First-principles data

At the MACE-MPA-0+D3(BJ) (machine-learned potential) level, triclinic SnLiCsBr$_5$Cl (space group P1) shows a v$_t$ (polycrystal) of 1.103 km/s and an elastic Debye temperature θ$_D$ of 111.1 K. According to r²SCAN, rhombohedral SnPb$_3$Se$_4$ (space group R-3m) (-2% biaxial strain in the (0001) plane) has an out-of-plane strain ε$_⊥$ for the (0001) orientation of 2.038 %.